DFT results

Sc2InGa3Al6P12 [P1]; LDA; energy of mixing from InGaAl2P4 and ScGaAl2P4 in the Pm structure: 0.198 meV/atom; hole mass (harmonic mean over directions): 0.400 m_e